First-principles data

r2SCAN+U gives a neutral F vacancy in Li2FeF5 in C2/c (site 8f at 0.08 0.32 0.45, F-rich) a change in net magnetic moment of 1 μB.